Formula, Symmetry, Theory, Result
CuF8Na5, "Cmmm, #65", r²SCAN shifted to the HSE06 gap, refractive index at 589 nm (along a) 1.42; refractive index at 589 nm (along b) 1.42; refractive index at 589 nm (along c) 1.44
CuGd3GeS7, "P6_3, #173", r²SCAN, hole mass (in the ab plane) 1.1 m_e; hole mass (along c) 4.3 m_e
CaPt2Zn4, "P4_2/mnm, #136", r²SCAN, resistivity times mean free path along worst axis 16.4 ×10⁻¹⁶ Ω m²
LaMg2N4Nb, "Pmn2_1, #31", r²SCAN, elastic constant (C11) 196 GPa; elastic constant (C12) 109 GPa; elastic constant (C13) 107 GPa; elastic constant (C22) 131 GPa; elastic constant (C23) 74.5 GPa; elastic constant (C33) 165 GPa
AlAuCuTi, "F-43m, #216", r²SCAN, colour CIELAB (L*) 68; colour CIELAB (a*) 4; colour CIELAB (b*) -1; colour CIELAB (C*) 4
AcMgO6Pu, "P312, #149", r²SCAN+U, mean Bader charge (Mg) 1.76 e; mean Bader charge (Ac) 2.41 e; mean Bader charge (Pu) 2.75 e; mean Bader charge (O) -1.16 e
P2PtSr2, "C2/m, #12", r²SCAN, absorption of a small sphere in water (400 to 700 nm) 15 μm²/μm³; absorption of a small sphere in water (700 to 1350 nm) 7.5 μm²/μm³
RuTa3, "Pm-3n, #223", r²SCAN, colour CIELAB (L*) 84; colour CIELAB (a*) 0.00; colour CIELAB (b*) -2; colour CIELAB (C*) 2